Computed values

When trigonal ordered W0.75Mo0.25SSe (#156) is calculated with GFN1-xTB (tight binding), the calculated maximum gap around the Fermi energy is 1.251 eV and the calculated electronic gap between occupied and empty levels is 1.251 eV.